amorphous Al2O3 with 7.2 OH/nm², bis(ethylcyclopentadienyl)ruthenium adsorbed on a full inhibitor layer of ethanol (bound by EtOH + OH* → C2H5O* + H2O; 5.4 per nm²), 1.11 nm² cell, gas at 10 Pa / transition-state theory on optB88-vdW//r2SCAN+rVV10 (remark: not checked against measurements; one patch of a glass that a learned potential made; the slab has a lower form; with estimated vibrations) / log10 of the equilibrium fractional coverage by the intact molecule, ignoring reactions (250 °C): -5.6